SrTaNb2O6 (space group Amm2) / MACE-MPA-0 (machine-learned potential) / min. optical phonon freq. at Γ (imag. as negative) 65.94 cm⁻¹
NbSi3C2Ge2 (space group Cm) / PET-OMAD-S (machine-learned potential) / min. optical phonon freq. at Γ (imag. as negative) 63.75 cm⁻¹
TiFe (space group Pm-3m), +3.6% biaxial strain in the (001) plane, other dimensions held / EAM (force field) / min. optical phonon freq. at Γ (imag. as negative) 230.2 cm⁻¹
YSc2Al3N6 (space group Cm) / PBEsol / min. optical phonon freq. at Γ (imag. as negative) 141.4 cm⁻¹ / ε_∞ (isotropic average) 6.182 / orientationally averaged refractive index in the long-wavelength limit 2.486
LuAgV4O12 (space group P-1) / MACE-MPA-0 (machine-learned potential) / min. optical phonon freq. at Γ (imag. as negative) 31.47 cm⁻¹
ordered GaSe0.5S0.5 (space group P-6m2), -0.5% biaxial strain in the (0001) plane / PBE+D3(BJ) / min. optical phonon freq. at Γ (imag. as negative) 21.72 cm⁻¹
indium sulfide (In2S3) (space group Cc) / PBE / min. optical phonon freq. at Γ (imag. as negative) 35.54 cm⁻¹
YNiBi (space group F-43m), on the lattice of YPtBi / PBE / min. optical phonon freq. at Γ (imag. as negative) 106.8 cm⁻¹